Formula & System & Method & Remark & Result \\
\hline
hydroxylated monoclinic HfO2(-111), with 2.3 terminal OH, 2.3 bridging OH and 2.3 H2O per nm² & C atom (bonded to O and 2 C, and to O of the surface) of intact adsorbed hexafluoroacetylacetone (enol), coverage 0.76 per nm² & r2SCAN ΔSCF on r2SCAN+rVV10 geometries & not checked against measurements; at best metastable, as a reacted form is lower; a bond of the surface opens & C 1s BE shift from the C site in an isolated Hhfac molecule coordinated to O and 2 C (adjacent non-hydrogen atoms at 1.31, 1.36 and 1.52 Å) -0.91 eV; initial-state part of the C 1s shift (relative to C bonded to O and 2 C in gaseous Hhfac, 1.31, 1.36 and 1.52 Å from its heavy neighbours) 0.08 eV; final-state (screening) part of the C 1s shift (relative to C bonded to O and 2 C in gaseous Hhfac, 1.31, 1.36 and 1.52 Å from its heavy neighbours) -0.99 eV \\
gallium zinc oxide (amorphous, 1 Ga per 1 Zn) & O atom (neighbours Ga at 1.88 Å (which has 5 O), Ga at 1.89 Å (4 O), Zn at 1.95 Å (5 O), Zn at 2.47 Å (5 O)), defect-free, quenched sample 7, 1 eV broadening, energy scale calibrated to ZnO's measured peak & r2SCAN with half a core hole & not checked against measurements; a learned potential made the glass & oxygen K-edge photoabsorption cross section at peak 1 of 2 1.04 Mb; X-ray absorption cross-section σ at the 2nd of 2 O K-edge peaks 1.02 Mb \\